isolated neutral N–Mn atom pair, lowest electronic state found, relative to the separated-atom limit
functional: scalar-relativistic r²SCAN
remark: not checked against measurements
interaction energy (0.9 Å apart): 29.86 eV
interaction energy (1 Å apart): 15.38 eV
interaction energy (1.1 Å apart): 6.951 eV
interaction energy (1.2 Å apart): 2.053 eV
interaction energy (1.3 Å apart): -0.593 eV
interaction energy (1.4 Å apart): -1.957 eV

isolated neutral S–Rh atom pair, lowest electronic state found, relative to the separated-atom limit
functional: scalar-relativistic MP2
remark: not checked against measurements
interaction energy (1.3 Å apart): 19.22 eV
interaction energy (1.4 Å apart): 9.718 eV
interaction energy (1.5 Å apart): 3.653 eV
interaction energy (1.6 Å apart): -0.017 eV
interaction energy (1.8 Å apart): -3.564 eV
interaction energy (2 Å apart): -4.176 eV

isolated neutral Pd–W atom pair, lowest electronic state found, relative to the separated-atom limit
functional: scalar-relativistic PBE0
remark: not checked against measurements
interaction energy (0.9 Å apart): 392.9 eV
interaction energy (1 Å apart): 236.3 eV

isolated neutral Cr–Sr atom pair, lowest electronic state found, relative to the separated-atom limit
functional: scalar-relativistic CCSD(T)
remark: not checked against measurements
interaction energy (0.8 Å apart): 311.1 eV
interaction energy (0.9 Å apart): 189.0 eV
interaction energy (1 Å apart): 120.4 eV
interaction energy (1.1 Å apart): 77.12 eV
interaction energy (1.2 Å apart): 50.10 eV
interaction energy (1.3 Å apart): 32.92 eV

homonuclear pair of neutral boron atoms in isolation, lowest electronic state found, relative to the separated-atom limit
functional: scalar-relativistic Hartree-Fock
remark: not checked against measurements
interaction energy (0.05 Å apart): 5362.3 eV
interaction energy (0.07 Å apart): 3460.0 eV
interaction energy (0.1 Å apart): 2113.0 eV
interaction energy (0.125 Å apart): 1521.8 eV
interaction energy (0.15 Å apart): 1144.4 eV
interaction energy (0.2 Å apart): 695.9 eV

isolated neutral B–Tl atom pair, lowest electronic state found, relative to the separated-atom limit
functional: scalar-relativistic r²SCAN
remark: not checked against measurements; lacks spin-orbit coupling, which matters here
interaction energy (1.4 Å apart): 8.302 eV
interaction energy (1.5 Å apart): 4.642 eV
interaction energy (1.6 Å apart): 2.194 eV
interaction energy (1.8 Å apart): -0.472 eV
interaction energy (2 Å apart): -1.508 eV

isolated neutral Ca–Ti atom pair, lowest electronic state found, relative to the separated-atom limit
functional: scalar-relativistic PBE0
remark: not checked against measurements
interaction energy (0.2 Å apart): 8462.7 eV
interaction energy (0.25 Å apart): 5362.7 eV
interaction energy (0.3 Å apart): 3522.7 eV
interaction energy (0.35 Å apart): 2403.6 eV
interaction energy (0.4 Å apart): 1683.4 eV
interaction energy (0.45 Å apart): 1213.8 eV

isolated neutral P–Ta atom pair, lowest electronic state found, relative to the separated-atom limit
functional: scalar-relativistic LDA
remark: not checked against measurements
interaction energy (0.25 Å apart): 10172.6 eV
interaction energy (0.3 Å apart): 6459.4 eV
interaction energy (0.35 Å apart): 4314.9 eV
interaction energy (0.4 Å apart): 2994.4 eV
interaction energy (0.45 Å apart): 2125.9 eV
interaction energy (0.5 Å apart): 1527.4 eV

isolated neutral Zr–Rh atom pair, lowest electronic state found, relative to the separated-atom limit
functional: scalar-relativistic ωB97M-V
remark: not checked against measurements
interaction energy (0.3 Å apart): 10689.2 eV
interaction energy (0.35 Å apart): 7288.3 eV
interaction energy (0.4 Å apart): 5146.0 eV
interaction energy (0.45 Å apart): 3611.4 eV
interaction energy (0.5 Å apart): 2609.2 eV
interaction energy (0.6 Å apart): 1475.0 eV

an isolated pair of neutral Mn and Cu atoms, lowest electronic state found, relative to the separate atoms
functional: scalar-relativistic r²SCAN
remark: not checked against measurements
interaction energy (2 Å apart): -1.269 eV
interaction energy (2.2 Å apart): -1.743 eV

isolated neutral S–Ga atom pair, lowest electronic state found, relative to the separated-atom limit
functional: scalar-relativistic ωB97M-V
remark: not checked against measurements
interaction energy (0.5 Å apart): 972.3 eV
interaction energy (0.6 Å apart): 540.4 eV
interaction energy (0.7 Å apart): 302.4 eV
interaction energy (0.8 Å apart): 178.5 eV
interaction energy (0.9 Å apart): 110.9 eV
interaction energy (1 Å apart): 71.09 eV

an isolated pair of neutral Cd and Os atoms, lowest electronic state found, relative to the separate atoms
functional: scalar-relativistic CCSD(T)
remark: not checked against measurements; lacks spin-orbit coupling, which matters here
interaction energy (1.1 Å apart): 177.0 eV
interaction energy (1.2 Å apart): 115.7 eV
interaction energy (1.3 Å apart): 76.24 eV
interaction energy (1.4 Å apart): 50.73 eV
interaction energy (1.5 Å apart): 33.74 eV
interaction energy (1.6 Å apart): 22.68 eV

isolated neutral Sc–Hg atom pair, lowest electronic state found, relative to the separated-atom limit
functional: scalar-relativistic LDA
remark: not checked against measurements
interaction energy (0.3 Å apart): 9475.7 eV
interaction energy (0.35 Å apart): 6355.7 eV
interaction energy (0.4 Å apart): 4368.9 eV
interaction energy (0.45 Å apart): 3082.9 eV
interaction energy (0.5 Å apart): 2238.8 eV
interaction energy (0.6 Å apart): 1256.3 eV

an isolated pair of neutral Sr and Mo atoms, lowest electronic state found, relative to the separate atoms
functional: scalar-relativistic LDA
remark: not checked against measurements
interaction energy (2.4 Å apart): -0.385 eV
interaction energy (2.6 Å apart): -0.560 eV
interaction energy (2.8 Å apart): -0.747 eV
interaction energy (3 Å apart): -0.932 eV

isolated neutral Cl–Zr atom pair, lowest electronic state found, relative to the separated-atom limit
functional: scalar-relativistic CCSD(T)
remark: not checked against measurements
interaction energy (1.4 Å apart): 21.37 eV
interaction energy (1.5 Å apart): 12.49 eV
interaction energy (1.6 Å apart): 6.404 eV

isolated neutral B–La atom pair, lowest electronic state found, relative to the separated-atom limit
functional: scalar-relativistic PBE0
remark: not checked against measurements
interaction energy (0.45 Å apart): 804.4 eV
interaction energy (0.5 Å apart): 599.9 eV
interaction energy (0.6 Å apart): 344.9 eV
interaction energy (0.7 Å apart): 209.3 eV
interaction energy (0.8 Å apart): 132.8 eV
interaction energy (0.9 Å apart): 85.63 eV

an isolated pair of neutral Ar and In atoms, lowest electronic state found, relative to the separate atoms
functional: scalar-relativistic ωB97M-V
remark: not checked against measurements
interaction energy (0.25 Å apart): 9234.1 eV
interaction energy (0.3 Å apart): 6171.4 eV
interaction energy (0.35 Å apart): 4197.4 eV
interaction energy (0.4 Å apart): 2942.9 eV
interaction energy (0.45 Å apart): 2134.1 eV
interaction energy (0.5 Å apart): 1590.7 eV

isolated neutral Kr–Nb atom pair, lowest electronic state found, relative to the separated-atom limit
functional: scalar-relativistic PBE0
remark: not checked against measurements
interaction energy (1.3 Å apart): 59.64 eV
interaction energy (1.4 Å apart): 40.54 eV
interaction energy (1.5 Å apart): 27.70 eV
interaction energy (1.6 Å apart): 19.00 eV
interaction energy (1.8 Å apart): 8.640 eV
interaction energy (2 Å apart): 3.700 eV

isolated neutral Rb–Hg atom pair, lowest electronic state found, relative to the separated-atom limit
functional: scalar-relativistic r²SCAN
remark: not checked against measurements
interaction energy (0.35 Å apart): 10074.7 eV
interaction energy (0.4 Å apart): 6955.3 eV
interaction energy (0.45 Å apart): 4896.8 eV
interaction energy (0.5 Å apart): 3482.6 eV
interaction energy (0.6 Å apart): 1882.2 eV
interaction energy (0.7 Å apart): 1101.6 eV

isolated neutral Ni–Pb atom pair, lowest electronic state found, relative to the separated-atom limit
functional: scalar-relativistic PBE0
remark: not checked against measurements; lacks spin-orbit coupling, which matters here
interaction energy (1.6 Å apart): 11.52 eV
interaction energy (1.8 Å apart): 3.158 eV
interaction energy (2 Å apart): -0.192 eV
interaction energy (2.2 Å apart): -1.441 eV

isolated neutral K–Nb atom pair, lowest electronic state found, relative to the separated-atom limit
functional: scalar-relativistic CCSD(T)
remark: not checked against measurements
interaction energy (0.35 Å apart): 3859.1 eV
interaction energy (0.4 Å apart): 2678.6 eV
interaction energy (0.45 Å apart): 1908.7 eV
interaction energy (0.5 Å apart): 1405.8 eV
interaction energy (0.6 Å apart): 820.1 eV
interaction energy (0.7 Å apart): 505.5 eV

isolated neutral Li–Ba atom pair, lowest electronic state found, relative to the separated-atom limit
functional: scalar-relativistic PBE0
remark: not checked against measurements
interaction energy (2.4 Å apart): 0.814 eV
interaction energy (2.6 Å apart): 0.394 eV
interaction energy (2.8 Å apart): 0.132 eV
interaction energy (3 Å apart): -0.103 eV

isolated neutral Sc–Pb atom pair, lowest electronic state found, relative to the separated-atom limit
functional: scalar-relativistic Hartree-Fock
remark: not checked against measurements
interaction energy (0.3 Å apart): 9741.4 eV
interaction energy (0.35 Å apart): 6546.5 eV
interaction energy (0.4 Å apart): 4505.1 eV
interaction energy (0.45 Å apart): 3191.3 eV
interaction energy (0.5 Å apart): 2331.3 eV
interaction energy (0.6 Å apart): 1320.7 eV

an isolated pair of neutral Si and W atoms, lowest electronic state found, relative to the separate atoms
functional: scalar-relativistic PBE0
remark: not checked against measurements; lacks spin-orbit coupling, which matters here
interaction energy (1.5 Å apart): 10.93 eV
interaction energy (1.6 Å apart): 5.853 eV
interaction energy (1.8 Å apart): 0.265 eV
interaction energy (2 Å apart): -1.935 eV
interaction energy (2.2 Å apart): -2.726 eV

an isolated pair of neutral N and Cl atoms, lowest electronic state found, relative to the separate atoms
functional: scalar-relativistic Hartree-Fock
remark: not checked against measurements
interaction energy (0.8 Å apart): 71.22 eV
interaction energy (0.9 Å apart): 39.25 eV
interaction energy (1 Å apart): 21.00 eV
interaction energy (1.1 Å apart): 10.75 eV
interaction energy (1.2 Å apart): 5.090 eV
interaction energy (1.3 Å apart): 2.011 eV

an isolated pair of neutral Al and Rb atoms, lowest electronic state found, relative to the separate atoms
functional: scalar-relativistic LDA
remark: not checked against measurements
interaction energy (1.1 Å apart): 71.62 eV
interaction energy (1.2 Å apart): 49.80 eV
interaction energy (1.3 Å apart): 34.50 eV
interaction energy (1.4 Å apart): 23.93 eV
interaction energy (1.5 Å apart): 16.70 eV
interaction energy (1.6 Å apart): 11.76 eV

isolated neutral Co–Re atom pair, lowest electronic state found, relative to the separated-atom limit
functional: scalar-relativistic LDA
remark: not checked against measurements; lacks spin-orbit coupling, which matters here
interaction energy (1 Å apart): 128.6 eV
interaction energy (1.1 Å apart): 74.10 eV
interaction energy (1.2 Å apart): 41.42 eV
interaction energy (1.3 Å apart): 22.01 eV
interaction energy (1.4 Å apart): 10.65 eV
interaction energy (1.5 Å apart): 4.102 eV

isolated neutral B–Br atom pair, lowest electronic state found, relative to the separated-atom limit
functional: scalar-relativistic MP2
remark: not checked against measurements
interaction energy (0.125 Å apart): 8360.5 eV
interaction energy (0.15 Å apart): 6031.4 eV
interaction energy (0.2 Å apart): 3447.6 eV
interaction energy (0.25 Å apart): 2183.9 eV
interaction energy (0.3 Å apart): 1495.6 eV
interaction energy (0.35 Å apart): 1062.3 eV

isolated neutral Ge–Rb atom pair, lowest electronic state found, relative to the separated-atom limit
functional: scalar-relativistic CCSD(T)
remark: not checked against measurements
interaction energy (0.9 Å apart): 221.8 eV
interaction energy (1 Å apart): 145.8 eV
interaction energy (1.1 Å apart): 98.26 eV
interaction energy (1.2 Å apart): 66.94 eV
interaction energy (1.3 Å apart): 45.84 eV
interaction energy (1.4 Å apart): 31.55 eV

isolated neutral Mg–Ar atom pair, lowest electronic state found, relative to the separated-atom limit
functional: scalar-relativistic Hartree-Fock
remark: not checked against measurements
interaction energy (0.9 Å apart): 96.16 eV
interaction energy (1 Å apart): 69.26 eV
interaction energy (1.1 Å apart): 49.80 eV
interaction energy (1.2 Å apart): 35.14 eV
interaction energy (1.3 Å apart): 24.43 eV
interaction energy (1.4 Å apart): 16.92 eV

isolated neutral Kr–Tc atom pair, lowest electronic state found, relative to the separated-atom limit
functional: scalar-relativistic LDA
remark: not checked against measurements
interaction energy (0.3 Å apart): 9555.7 eV
interaction energy (0.35 Å apart): 6385.7 eV
interaction energy (0.4 Å apart): 4491.2 eV
interaction energy (0.45 Å apart): 3243.2 eV
interaction energy (0.5 Å apart): 2311.5 eV
interaction energy (0.6 Å apart): 1255.6 eV

isolated neutral Sc–Pt atom pair, lowest electronic state found, relative to the separated-atom limit
functional: scalar-relativistic LDA
remark: not checked against measurements
interaction energy (0.7 Å apart): 678.7 eV
interaction energy (0.8 Å apart): 390.8 eV
interaction energy (0.9 Å apart): 230.5 eV